Relaxed structures from a DFT study of these cases:
- an N vacancy with added H near the interface of Si3N4 on the polar faces of GaN
- an N vacancy near the interface of Si3N4 on the polar faces of GaN

They can include metastable forms and reference structures, such as a clean host or a free molecule. Learned potentials proposed many of the starting structures, and made any amorphous part.

A periodic cell (Ga75H22N145Si50, charge +1, net moment 1 μB), relaxed in r2SCAN:
292
Lattice="11.4786 0 0 -0.4415 11.4701 0 -0.2932 -0.2245 23.9293" pbc="T T T"
H 7.245 10.235 0.044
N 10.152 1.22 0.447
N 0.02 6.623 0.548
N 9.177 4.396 0.685
N 1.679 0.421 0.848
N 6.993 1.949 0.796
N 3.833 2.702 0.835
N 0.749 3.554 0.834
N 6.132 4.963 0.751
N 2.168 8.85 0.846
N 10.535 9.625 0.79
N 4.297 11.074 0.791
N 3.031 5.761 0.855
N 8.288 7.356 0.945
N 5.257 8.063 0.905
N 7.41 10.376 1.032
Ga 8.737 2.49 1.242
Ga 10.124 7.831 1.348
Ga 9.226 10.962 1.313
Ga 6.527 0.259 1.437
Ga 3.367 0.891 1.447
Ga 0.394 1.668 1.352
Ga 5.687 3.153 1.389
Ga 2.567 4.064 1.449
Ga 10.943 4.867 1.413
Ga 7.841 5.552 1.448
Ga 4.739 6.229 1.352
Ga 1.769 7.022 1.356
Ga 0.836 10.174 1.388
Ga 3.917 9.325 1.505
Ga 6.979 8.597 1.597
N 0.349 1.729 3.334
N 8.794 2.501 3.267
N 10.962 4.83 3.337
N 4.788 6.239 3.33
N 1.682 7.086 3.349
N 10.088 7.845 3.32
N 9.213 10.927 3.3
N 6.533 0.186 3.399
N 3.471 0.931 3.402
N 5.65 3.233 3.354
N 2.554 3.975 3.392
N 7.869 5.547 3.376
N 0.816 10.112 3.37
N 6.956 8.592 3.524
N 3.924 9.333 3.453
Ga 7.015 1.988 3.948
Ga 2.991 5.776 3.948
Ga 1.677 0.446 3.983
Ga 10.087 1.233 3.986
Ga 3.895 2.723 4.013
Ga 0.789 3.497 3.99
Ga 9.208 4.264 3.976
Ga 6.106 4.993 3.988
Ga -0.064 6.599 4.011
Ga 8.339 7.326 4.023
Ga 5.187 7.97 4.024
Ga 2.119 8.851 4.022
Ga 10.527 9.643 3.975
Ga 7.452 10.429 4.006
Ga 4.349 11.156 4.05
N 7.016 2.001 5.924
N 0.798 3.515 5.948
N 9.212 4.297 5.93
N 6.127 5.012 5.933
N 2.977 5.788 5.917
N 10.539 9.655 5.941
N 1.689 0.463 5.962
N 10.101 1.248 5.952
N 3.898 2.76 5.967
N -0.073 6.599 5.961
N 8.307 7.374 5.971
N 2.174 8.881 5.978
N 7.493 10.477 5.958
N 4.35 11.219 5.994
H 5.413 8.745 6.307
Ga 4.748 6.217 6.512
Ga 6.574 0.242 6.611
Ga 3.432 1.005 6.627
Ga 0.38 1.744 6.628
Ga 8.768 2.512 6.586
Ga 5.672 3.231 6.591
Ga 2.556 4.012 6.601
Ga 10.977 4.799 6.592
Ga 7.878 5.563 6.569
Ga 1.709 7.091 6.597
Ga 10.108 7.89 6.613
Ga 7.125 8.742 6.65
Ga 0.811 10.164 6.631
Ga 9.255 10.951 6.621
Ga 3.843 9.519 6.679
N 8.763 2.509 8.537
N 5.666 3.253 8.537
N 10.995 4.802 8.541
N 7.883 5.579 8.498
N 4.795 6.326 8.464
N 1.719 7.103 8.531
N 7.015 8.648 8.549
N 6.553 0.211 8.566
N 3.448 0.981 8.578
N 0.395 1.74 8.598
N 2.581 4.033 8.553
N 10.113 7.917 8.555
N 3.893 9.379 8.571
N 0.822 10.158 8.595
N 9.224 10.924 8.576
Ga 9.209 4.311 9.133
Ga 6.129 5.037 9.142
Ga -0.051 6.608 9.146
Ga 8.35 7.355 9.141
Ga 5.241 8.097 9.14
Ga 10.093 1.245 9.208
Ga 6.998 2.001 9.197
Ga 3.899 2.767 9.226
Ga 0.836 3.527 9.25
Ga 3.018 5.818 9.185
Ga 2.125 8.866 9.243
Ga 7.457 10.433 9.22
Ga 4.327 11.175 9.204
Ga 1.709 0.455 9.295
Ga 10.55 9.693 9.302
N 8.349 7.385 11.044
N 10.066 1.252 11.142
N 9.199 4.35 11.052
N 6.139 5 11.09
N 3.014 5.813 11.128
N -0.055 6.643 11.059
N 5.248 8.054 11.066
N 4.281 11.105 11.124
N 6.995 1.974 11.158
N 3.898 2.766 11.172
N 0.831 3.538 11.24
N 2.15 8.84 11.186
N 7.434 10.408 11.171
N 1.719 0.435 11.267
N 10.558 9.752 11.325
Ga 6.48 0.171 11.731
Ga 8.777 2.574 11.705
Ga 10.962 4.876 11.662
Ga 7.87 5.63 11.721
Ga 4.799 6.26 11.71
Ga 10.098 7.905 11.744
Ga 7.001 8.596 11.711
Ga 5.668 3.23 11.78
Ga 1.679 7.055 11.821
Ga 3.937 9.29 11.762
Ga 3.487 0.975 11.878
Ga 0.355 1.721 11.86
Ga 2.607 4.063 11.927
Ga 9.133 11.012 11.893
Ga 0.933 10.112 12.026
H 0.215 1.519 13.394
H 3.74 1.12 13.451
N 6.105 -0.001 13.555
N 8.947 2.952 13.553
N 10.794 5.201 13.588
N 8.081 5.776 13.633
N 5.015 6.102 13.6
N 9.999 7.82 13.636
N 6.984 8.282 13.593
N 1.405 7.124 13.739
N 4.062 8.682 13.742
N 2.954 4.277 13.797
N 9.031 -0.01 13.937
N 5.584 3.136 13.864
H -0.016 4.533 14.009
N 1.568 9.813 13.961
H 6.555 3.386 14.087
Si 9.15 4.574 14.087
H 4.266 9.617 14.132
Si 8.402 7.42 14.154
Si 5.498 7.609 14.2
Si -0.215 6.835 14.272
Si 4.559 4.648 14.359
H 0.449 2.654 14.455
Si 2.385 8.332 14.485
H 9.328 10.965 14.492
Si 5.606 1.329 14.59
Si 6.963 11.169 14.626
Si 8.839 1.715 14.716
N 0.552 3.399 15.149
N 7.262 1.37 15.287
Si 2.176 3.902 15.267
Si 0.892 10.592 15.257
N 1.519 0.799 15.507
N 10.667 10.637 15.68
N 3.369 2.731 15.844
N 9.205 4.324 15.752
N 4.657 0.451 15.905
N 10.101 1.832 15.911
N 5.693 7.642 15.908
N 8.468 7.853 15.859
N 6.59 10.165 15.93
N -0.386 6.783 16.019
N 4.71 4.825 16.089
Si 10.617 3.455 16.176
N 2.805 8.035 16.169
Si -0.103 0.796 16.287
Si 3.02 1.169 16.279
H 9.04 5.108 16.369
N 1.953 5.249 16.398
Si 7.038 8.579 16.448
Si 9.804 7.576 16.902
Si 4.375 7.918 16.905
N 1.286 10.017 16.896
Si 5.27 10.854 16.923
Si 4.539 3.332 16.983
H 6.427 2.054 17.074
Si 3.447 5.384 17.206
Si 0.501 5.744 17.157
Si -0.367 10.186 17.301
N 4.246 9.568 17.533
N 11.076 4.2 17.617
Si 2.509 9.159 17.606
N 5.693 2.349 17.724
H 6.806 6.036 17.84
N 2.593 1.34 17.927
N 10.301 8.905 17.945
N -0.147 0.305 18.007
N 9.395 6.424 18.091
N 4.062 6.688 18.105
N 6.852 0.107 18.178
N 3.495 3.99 18.199
N 7.083 8.755 18.159
H 2.051 0.595 18.339
H 8.742 2.126 18.648
N 0.602 6.737 18.594
Si 7.923 5.979 18.797
Si 2.668 2.718 18.936
Si 7.369 10.347 18.888
N 9.64 2.193 19.122
Si 10.06 3.874 19.053
Si 5.911 1.258 19.155
N 8.352 4.412 19.333
N 2.106 8.838 19.34
Si 10.358 0.672 19.42
Si 10.562 6.5 19.377
N 8.976 10.659 19.51
Si 10.107 9.283 19.65
Si 6.499 8.111 19.724
Si 4.274 6.263 19.828
Si 1.604 7.256 19.946
N 4.975 -0.084 19.96
N 1.295 3.014 19.967
N 3.808 2.284 20.124
N 10.923 4.965 20.081
N 5.426 4.887 20.172
N 2.563 5.847 20.277
N 7.495 6.846 20.253
N 9.894 7.758 20.325
N 4.892 7.909 20.279
N 6.638 9.739 20.326
N 6.397 2.457 20.372
Si 7.113 4.02 20.431
N 2.139 0.304 20.512
Si 1.122 4.641 20.613
N -0.031 9.874 20.606
Si 1.713 10.049 20.589
Si 3.773 0.724 20.799
Si 4.892 3.352 20.753
Si 4.777 9.718 20.809
N 10.984 0.923 21.137
Si 1.126 1.583 21.053
H -0.391 10.688 21.121
Si 8.687 7.358 21.477
H 0.161 8.221 21.527
N 0.701 7.356 21.569
N 3.132 9.857 21.686
Si 7.254 10.078 21.926
N 8.358 0.268 22.155
N 7.363 4.285 22.17
N 0.768 4.817 22.326
N 8.196 8.727 22.339
N 4.513 3.621 22.414
N 9.541 6.014 22.37
N 5.525 10.125 22.418
H 7.556 0.811 22.5
N 4.072 0.92 22.48
Si 9.798 1.244 22.493
N 1.669 2.286 22.54
N 10.114 3.019 22.523
H 5.491 6.109 22.567
Si -0.169 6.226 22.646
Si 8.965 4.383 22.833
Si 5.788 4.707 22.927
Si 3.422 2.391 23.04
Si 0.373 3.338 23.039
Si 4.043 10.807 22.961
H 10.174 9.384 23.697
H 5.022 7.929 23.817
H 1.944 8.634 23.753
H 7.932 7.315 23.865

A periodic cell (Ga75H22N145Si50), relaxed in r2SCAN:
292
Lattice="11.4786 0 0 -0.4415 11.4701 0 -0.2932 -0.2245 23.9293" pbc="T T T"
H 7.242 10.196 0.052
N 10.144 1.235 0.451
N 0.02 6.635 0.549
N 9.174 4.414 0.694
N 1.668 0.444 0.826
N 6.983 1.972 0.798
N 3.828 2.728 0.836
N 0.757 3.576 0.842
N 6.116 4.998 0.782
N 2.131 8.861 0.791
N 10.511 9.641 0.778
N 4.29 11.115 0.761
N 3.065 5.793 0.897
N 5.247 8.093 0.905
N 8.27 7.377 0.963
N 7.395 10.379 1.035
Ga 8.727 2.505 1.254
Ga 9.205 10.971 1.325
Ga 6.521 0.271 1.433
Ga 3.355 0.914 1.441
Ga 0.388 1.687 1.359
Ga 5.682 3.179 1.41
Ga 10.943 4.882 1.424
Ga 1.773 7.04 1.366
Ga 10.114 7.847 1.352
Ga 3.88 9.357 1.438
Ga 0.817 10.193 1.363
Ga 2.579 4.099 1.474
Ga 7.836 5.569 1.469
Ga 4.749 6.295 1.468
Ga 6.946 8.607 1.651
N 0.34 1.753 3.336
N 8.788 2.507 3.271
N 10.96 4.837 3.343
N 1.682 7.098 3.349
N 10.089 7.849 3.315
N 3.825 9.437 3.326
N 0.772 10.144 3.337
N 9.19 10.937 3.309
N 6.524 0.2 3.392
N 3.448 0.984 3.388
N 5.647 3.273 3.369
N 2.566 4.027 3.42
N 7.871 5.55 3.39
N 4.817 6.386 3.459
N 6.93 8.6 3.56
Ga 1.666 0.46 3.975
Ga 10.079 1.235 3.99
Ga 7.005 1.996 3.953
Ga 3.893 2.751 4.028
Ga 0.8 3.517 3.998
Ga 9.208 4.266 3.986
Ga 6.094 5.046 4.023
Ga 3.031 5.832 3.992
Ga -0.057 6.606 4.015
Ga 8.336 7.334 4.027
Ga 2.08 8.888 3.989
Ga 10.509 9.651 3.975
Ga 7.427 10.418 4.024
Ga 4.317 11.191 4.019
Ga 5.072 8.215 4.236
N 1.683 0.459 5.949
N 7.03 1.938 5.927
N 9.24 4.248 5.939
N 2.09 8.884 5.938
N 10.529 9.642 5.938
N 10.096 1.204 5.957
N 3.907 2.74 5.98
N 0.827 3.507 5.955
N 6.167 4.937 5.959
N 3.087 5.819 5.969
N -0.016 6.559 5.962
N 8.445 7.293 5.96
N 7.443 10.352 5.983
N 4.333 11.19 5.965
Ga 3.96 9.302 6.384
Ga 6.551 0.168 6.594
Ga 3.441 0.957 6.612
Ga 0.384 1.726 6.621
Ga 8.772 2.471 6.59
Ga 5.694 3.171 6.593
Ga 2.59 4.016 6.607
Ga 10.999 4.778 6.595
Ga 7.916 5.521 6.572
Ga 1.753 7.095 6.589
H 5.977 7.389 6.577
Ga 10.178 7.86 6.605
Ga 0.814 10.157 6.613
Ga 9.224 10.898 6.619
Ga 4.854 6.134 6.68
Ga 7.176 8.56 6.659
N 3.944 9.306 8.421
N 8.773 2.48 8.544
N 5.684 3.21 8.547
N 11.01 4.778 8.548
N 7.898 5.548 8.509
N 1.741 7.07 8.53
N 6.567 0.173 8.555
N 3.461 0.944 8.568
N 0.403 1.715 8.595
N 2.592 3.999 8.564
N 4.8 6.241 8.595
N 10.139 7.89 8.556
N 7.046 8.621 8.571
N 0.841 10.135 8.585
N 9.237 10.897 8.578
Ga 9.226 4.282 9.136
Ga -0.026 6.587 9.145
Ga 8.375 7.325 9.147
Ga 5.258 8.062 9.122
Ga 4.334 11.092 9.122
Ga 10.105 1.216 9.201
Ga 7.008 1.954 9.193
Ga 3.913 2.725 9.217
Ga 0.847 3.498 9.246
Ga 6.161 4.979 9.184
Ga 3.015 5.777 9.218
Ga 2.183 8.847 9.172
Ga 7.469 10.399 9.209
Ga 1.724 0.428 9.277
Ga 10.574 9.666 9.289
N 10.079 1.23 11.142
N 9.215 4.327 11.059
N 6.161 4.964 11.126
N -0.042 6.622 11.063
N 8.366 7.359 11.053
N 5.263 8.031 11.062
N 2.17 8.821 11.149
N 4.294 11.065 11.075
N 7.007 1.943 11.161
N 3.91 2.741 11.172
N 0.841 3.513 11.243
N 3.017 5.786 11.156
N 7.448 10.384 11.17
N 1.731 0.416 11.257
N 10.573 9.73 11.319
Ga 6.482 0.137 11.709
Ga 8.788 2.55 11.704
Ga 10.977 4.855 11.661
Ga 7.889 5.606 11.731
Ga 4.812 6.238 11.703
Ga 10.113 7.887 11.741
Ga 7.013 8.573 11.701
Ga 3.949 9.264 11.738
Ga 3.508 0.94 11.844
Ga 5.68 3.197 11.784
Ga 1.692 7.045 11.814
Ga 0.369 1.697 11.857
Ga 2.616 4.035 11.93
Ga 9.146 10.989 11.879
Ga 0.952 10.091 11.996
H 3.775 1.091 13.426
H 0.228 1.507 13.394
N 6.106 -0.017 13.543
N 8.957 2.942 13.555
N 10.804 5.193 13.593
N 8.092 5.767 13.644
N 5.023 6.093 13.6
N 10.007 7.814 13.636
N 6.992 8.272 13.591
N 1.411 7.124 13.738
N 4.069 8.671 13.735
N 2.955 4.268 13.802
N 9.035 -0.018 13.937
N 5.583 3.123 13.869
H -0.005 4.529 14.014
N 1.578 9.81 13.953
H 6.555 3.372 14.093
Si 9.161 4.563 14.09
H 4.276 9.611 14.111
Si 8.41 7.413 14.154
Si 5.504 7.601 14.195
Si -0.207 6.831 14.27
Si 4.561 4.642 14.357
H 0.453 2.65 14.461
Si 2.394 8.332 14.478
H 9.331 10.955 14.491
Si 5.603 1.316 14.574
Si 6.965 11.161 14.614
Si 8.842 1.703 14.714
N 0.556 3.389 15.161
Si 0.901 10.59 15.248
N 7.261 1.36 15.274
Si 2.179 3.899 15.271
N 1.527 0.797 15.505
N 10.676 10.636 15.677
N 3.372 2.732 15.85
N 9.208 4.317 15.757
N 4.66 0.451 15.904
N 10.101 1.826 15.914
N 5.7 7.642 15.906
N 8.474 7.855 15.859
N 6.594 10.166 15.928
N -0.382 6.783 16.02
N 4.713 4.828 16.087
Si 10.618 3.45 16.184
N 2.812 8.037 16.166
Si -0.096 0.796 16.282
Si 3.024 1.171 16.281
H 9.048 5.109 16.366
N 1.954 5.251 16.398
Si 7.043 8.582 16.445
Si 9.809 7.579 16.903
Si 4.381 7.923 16.901
N 1.294 10.019 16.892
Si 5.277 10.859 16.92
Si 4.54 3.338 16.983
H 6.425 2.057 17.063
Si 3.451 5.392 17.201
Si 0.503 5.747 17.16
Si -0.357 10.19 17.299
N 4.253 9.572 17.531
N 11.077 4.205 17.621
Si 2.516 9.161 17.603
N 5.7 2.358 17.72
H 6.812 6.041 17.844
N 2.592 1.351 17.928
N 10.306 8.911 17.944
N -0.14 0.309 18.005
N 9.398 6.431 18.095
N 4.066 6.695 18.102
N 6.858 0.118 18.173
N 3.497 4.001 18.197
N 7.089 8.764 18.157
H 2.046 0.611 18.343
N 0.605 6.744 18.595
H 8.744 2.136 18.652
Si 7.927 5.989 18.803
Si 2.668 2.733 18.935
Si 7.374 10.358 18.884
N 9.645 2.202 19.119
Si 10.062 3.884 19.06
Si 5.919 1.275 19.153
N 8.355 4.424 19.348
N 2.107 8.849 19.337
Si 10.365 0.682 19.42
Si 10.565 6.511 19.381
N 8.981 10.67 19.506
Si 10.111 9.294 19.648
Si 6.502 8.125 19.725
Si 4.277 6.277 19.828
N 4.976 -0.06 19.948
Si 1.605 7.268 19.947
N 1.294 3.03 19.965
N 3.809 2.308 20.121
N 10.926 4.977 20.085
N 5.428 4.904 20.17
N 2.566 5.861 20.278
N 7.497 6.861 20.255
N 9.895 7.772 20.326
N 4.893 7.925 20.274
N 6.641 9.755 20.321
N 6.398 2.476 20.374
Si 7.113 4.04 20.448
N 2.138 0.325 20.505
Si 1.124 4.655 20.619
N -0.027 9.889 20.6
Si 1.717 10.069 20.581
Si 3.772 0.747 20.79
Si 4.893 3.372 20.76
Si 4.779 9.74 20.803
N 10.985 0.938 21.139
Si 1.126 1.601 21.056
H -0.388 10.7 21.119
Si 8.689 7.375 21.481
H 0.163 8.236 21.526
N 0.701 7.37 21.568
N 3.136 9.886 21.672
Si 7.253 10.101 21.924
N 8.358 0.29 22.152
N 7.353 4.308 22.187
N 0.772 4.835 22.33
N 8.195 8.75 22.331
N 4.51 3.649 22.417
N 9.54 6.031 22.372
N 5.525 10.156 22.403
H 7.559 0.828 22.51
N 4.074 0.954 22.464
Si 9.797 1.262 22.505
N 1.669 2.308 22.538
N 10.114 3.038 22.528
H 5.489 6.133 22.572
Si -0.169 6.242 22.656
Si 8.96 4.402 22.847
Si 4.047 10.844 22.949
Si 3.421 2.417 23.045
Si 0.375 3.357 23.049
Si 5.774 4.737 22.958
H 1.872 8.615 23.698
H 10.126 9.397 23.687
H 5.037 7.896 23.817
H 7.898 7.337 23.886

A periodic cell (Ga75H22N145Si50, charge -1, net moment 1 μB), relaxed in r2SCAN:
292
Lattice="11.4786 0 0 -0.4415 11.4701 0 -0.2932 -0.2245 23.9293" pbc="T T T"
H 7.25 10.186 0.046
N 10.145 1.231 0.442
N 0.018 6.632 0.543
N 9.171 4.412 0.689
N 1.671 0.437 0.815
N 6.984 1.967 0.783
N 3.828 2.721 0.831
N 0.754 3.571 0.835
N 6.117 4.989 0.775
N 2.136 8.856 0.793
N 10.517 9.636 0.774
N 4.291 11.106 0.758
N 3.061 5.787 0.873
N 5.248 8.084 0.901
N 8.269 7.374 0.957
N 7.398 10.373 1.027
Ga 8.724 2.502 1.258
Ga 9.21 10.964 1.326
Ga 6.525 0.267 1.434
Ga 3.355 0.907 1.445
Ga 0.391 1.679 1.359
Ga 5.683 3.172 1.412
Ga 10.94 4.878 1.425
Ga 1.775 7.034 1.368
Ga 10.111 7.845 1.358
Ga 0.822 10.187 1.37
Ga 2.58 4.096 1.47
Ga 7.832 5.569 1.474
Ga 4.742 6.286 1.469
Ga 3.886 9.347 1.452
Ga 6.943 8.602 1.657
N 0.343 1.746 3.329
N 8.787 2.509 3.268
N 10.957 4.835 3.341
N 1.679 7.093 3.344
N 10.086 7.85 3.314
N 3.835 9.426 3.335
N 0.78 10.137 3.339
N 9.199 10.939 3.299
N 6.527 0.201 3.384
N 3.45 0.974 3.386
N 5.645 3.266 3.363
N 2.561 4.014 3.407
N 7.865 5.553 3.39
N 4.807 6.367 3.441
N 6.929 8.603 3.557
Ga 1.67 0.454 3.979
Ga 10.081 1.236 3.991
Ga 7.003 1.994 3.96
Ga 3.891 2.745 4.029
Ga 0.797 3.512 3.998
Ga 9.2 4.271 3.992
Ga 6.086 5.042 4.033
Ga 3.022 5.819 4.001
Ga -0.061 6.607 4.019
Ga 8.328 7.342 4.045
Ga 2.092 8.879 3.999
Ga 10.513 9.651 3.979
Ga 7.435 10.422 4.03
Ga 4.323 11.179 4.026
Ga 5.075 8.189 4.284
N 7.026 1.953 5.927
N 9.224 4.266 5.941
N 2.112 8.877 5.944
N 10.542 9.648 5.939
N 1.687 0.456 5.951
N 10.107 1.227 5.954
N 3.9 2.732 5.979
N 0.807 3.498 5.952
N 6.143 4.94 5.96
N 3.017 5.763 5.96
N -0.034 6.568 5.962
N 8.417 7.327 5.97
N 7.501 10.428 5.971
N 4.342 11.192 5.966
Ga 4.021 9.273 6.386
Ga 6.565 0.175 6.585
Ga 3.449 0.948 6.608
Ga 0.386 1.726 6.619
Ga 8.769 2.483 6.584
Ga 5.685 3.187 6.589
Ga 2.571 3.997 6.606
Ga 10.989 4.784 6.589
Ga 7.884 5.551 6.566
Ga 4.801 6.207 6.621
Ga 1.747 7.086 6.58
H 5.943 7.403 6.601
Ga 10.15 7.869 6.601
Ga 7.07 8.629 6.618
Ga 0.831 10.146 6.609
Ga 9.246 10.918 6.616
N 3.954 9.298 8.425
N 8.774 2.482 8.543
N 5.682 3.204 8.547
N 11.007 4.777 8.547
N 7.893 5.552 8.509
N 1.739 7.064 8.528
N 6.574 0.173 8.554
N 3.466 0.937 8.569
N 0.407 1.712 8.598
N 2.586 3.987 8.568
N 4.787 6.228 8.591
N 10.142 7.891 8.556
N 7.059 8.632 8.58
N 0.849 10.132 8.586
N 9.249 10.902 8.58
Ga 9.219 4.287 9.126
Ga -0.027 6.588 9.135
Ga 8.37 7.336 9.13
Ga 5.274 8.045 9.101
Ga 4.344 11.083 9.109
Ga 10.107 1.218 9.198
Ga 7.008 1.953 9.185
Ga 3.914 2.721 9.211
Ga 0.843 3.495 9.242
Ga 6.147 4.984 9.162
Ga 3.018 5.77 9.207
Ga 2.192 8.838 9.159
Ga 7.478 10.396 9.2
Ga 1.73 0.425 9.273
Ga 10.579 9.665 9.278
N 8.37 7.355 11.049
N 10.083 1.231 11.142
N 9.214 4.324 11.055
N 6.162 4.961 11.118
N -0.042 6.62 11.06
N 5.266 8.025 11.057
N 2.172 8.817 11.145
N 4.297 11.062 11.071
N 7.009 1.941 11.159
N 3.911 2.739 11.172
N 0.839 3.511 11.245
N 3.013 5.781 11.155
N 7.454 10.384 11.171
N 1.738 0.416 11.264
N 10.578 9.729 11.319
Ga 6.487 0.132 11.7
Ga 8.788 2.549 11.698
Ga 10.975 4.855 11.652
Ga 7.888 5.605 11.718
Ga 4.812 6.234 11.688
Ga 10.112 7.885 11.731
Ga 7.016 8.57 11.687
Ga 3.953 9.257 11.722
Ga 3.519 0.938 11.834
Ga 5.684 3.199 11.772
Ga 1.693 7.042 11.806
Ga 0.37 1.696 11.854
Ga 2.614 4.033 11.921
Ga 9.15 10.986 11.867
Ga 0.955 10.087 11.985
H 3.826 1.104 13.429
H 0.226 1.508 13.393
N 6.103 -0.032 13.535
N 8.954 2.939 13.553
N 10.802 5.191 13.589
N 8.09 5.765 13.639
N 5.019 6.088 13.594
N 10.006 7.812 13.632
N 6.99 8.27 13.586
N 1.409 7.121 13.735
N 4.068 8.665 13.732
N 2.951 4.262 13.799
N 9.03 -0.017 13.94
N 5.579 3.122 13.863
H -0.006 4.527 14.005
N 1.58 9.807 13.953
H 6.55 3.366 14.092
Si 9.158 4.561 14.083
Si 8.408 7.41 14.144
H 4.276 9.607 14.1
Si 5.503 7.596 14.184
Si 4.559 4.638 14.348
Si -0.21 6.829 14.263
Si 5.58 1.306 14.549
H 0.447 2.647 14.453
Si 2.394 8.328 14.472
H 9.325 10.954 14.489
Si 6.959 11.16 14.609
Si 8.832 1.699 14.709
N 0.552 3.382 15.158
Si 0.899 10.584 15.245
N 7.245 1.358 15.263
Si 2.175 3.893 15.265
N 1.522 0.792 15.502
N 10.674 10.63 15.675
N 3.366 2.725 15.847
N 9.205 4.316 15.751
N 4.651 0.441 15.898
N 10.093 1.822 15.912
N 5.697 7.637 15.9
N 8.472 7.852 15.854
N 6.59 10.163 15.923
N -0.385 6.78 16.016
N 4.708 4.822 16.081
Si 10.613 3.445 16.176
N 2.809 8.031 16.164
Si -0.102 0.792 16.276
Si 3.019 1.163 16.277
H 9.049 5.109 16.358
N 1.951 5.245 16.395
Si 7.04 8.578 16.437
Si 9.807 7.576 16.896
Si 4.379 7.917 16.894
N 1.293 10.017 16.891
Si 5.272 10.854 16.912
H 6.414 2.044 17.049
Si 4.536 3.332 16.975
Si 3.448 5.386 17.195
Si 0.5 5.743 17.154
Si -0.359 10.187 17.297
N 4.252 9.565 17.528
N 11.072 4.2 17.615
Si 2.514 9.155 17.598
N 5.695 2.351 17.71
H 6.811 6.038 17.836
N 2.587 1.345 17.924
N 10.305 8.907 17.94
N -0.144 0.306 18.001
N 9.396 6.428 18.09
N 4.064 6.689 18.096
N 6.855 0.114 18.167
N 3.495 3.995 18.191
N 7.087 8.759 18.151
H 2.042 0.606 18.34
H 8.742 2.13 18.642
N 0.603 6.739 18.59
Si 7.924 5.985 18.797
Si 2.666 2.728 18.93
Si 7.371 10.354 18.877
Si 5.914 1.271 19.145
N 9.641 2.198 19.114
Si 10.058 3.88 19.053
N 8.352 4.42 19.34
N 2.104 8.843 19.332
Si 10.362 0.678 19.418
Si 10.563 6.507 19.376
N 8.977 10.666 19.5
Si 10.107 9.29 19.643
Si 6.5 8.122 19.719
Si 4.276 6.271 19.822
N 4.972 -0.065 19.94
Si 1.602 7.263 19.944
N 1.292 3.025 19.959
N 3.808 2.301 20.114
N 10.923 4.971 20.077
N 5.425 4.898 20.16
N 7.494 6.856 20.248
N 2.564 5.856 20.271
N 9.892 7.767 20.32
N 4.891 7.92 20.268
N 6.637 9.752 20.314
N 6.396 2.472 20.364
Si 7.111 4.035 20.443
N 2.135 0.32 20.5
Si 1.119 4.649 20.615
N -0.03 9.885 20.594
Si 1.715 10.063 20.577
Si 3.77 0.741 20.786
Si 4.891 3.367 20.754
Si 4.776 9.737 20.798
N 10.982 0.934 21.134
Si 1.123 1.597 21.053
H -0.391 10.698 21.112
Si 8.687 7.369 21.477
H 0.161 8.229 21.52
N 0.699 7.363 21.561
N 3.133 9.881 21.665
Si 7.249 10.099 21.919
N 8.354 0.286 22.146
N 7.352 4.303 22.179
N 0.767 4.829 22.322
N 8.193 8.747 22.318
N 4.509 3.642 22.409
N 9.538 6.025 22.363
N 5.521 10.152 22.394
H 7.56 0.818 22.525
N 4.072 0.947 22.458
Si 9.794 1.258 22.509
N 1.668 2.304 22.531
N 10.111 3.034 22.52
H 5.488 6.122 22.562
Si -0.171 6.237 22.658
Si 8.957 4.397 22.846
Si 3.421 2.41 23.044
Si 0.372 3.352 23.047
Si 5.773 4.728 22.958
Si 4.045 10.837 22.951
H 1.881 8.613 23.7
H 10.139 9.391 23.684
H 5.035 7.89 23.813
H 7.896 7.331 23.881
